compound & space group & theory & Nb–neighbour distance averaged over the 6 closest atoms [Å] \\
\hline
LaYNb2O8 & P2 & PBEsol & 2.026 \\
YScNb2O8 & P2 & PBEsol & 2.014 \\